Simulation summary

Formula, System, Method, Remark, Result
"Ni at the [1-100](11-23) STGB in hcp Ru (tilt axis [1-100], boundary plane (11-23))", "one solute per 0.83 nm² of GB, occupying the most loosely packed Ru site", r2SCAN, this method missed its lab check, "solute binding energy relative to a substitutional site in bulk Ru, negative if bound -0.29 eV"
phosphorus at the coincidence-lattice interface between Ru(0001) and the N-terminated (000-1) face of wurtzite-structure AlN, "area per solute 0.76 nm², supercell with 4:3 surface cells, rotation angle 30°, in-plane strains in AlN of 0.5% and 0.5%", PBEsol, "not checked against measurements; an idealized interface, with no sites tried inside the AlN", "ΔE_seg for the most stable segregation site, bulk Ru substitutional reference (negative = attractive) -1.59 eV"